Calculated properties

formula	symmetry	system	functional	result
trigonal RaAs2O6	P-31m	neutral O monovacancy, 27-atom cell	PBEsol	calculated widest gap in the density of states around E_F 1.431 eV; calculated gap between the highest occupied and lowest unoccupied levels 1.431 eV
monoclinic Y2C3N6	C2/m	-	PET-OMat-S (machine-learned potential)	ΔE_f -0.9 eV/atom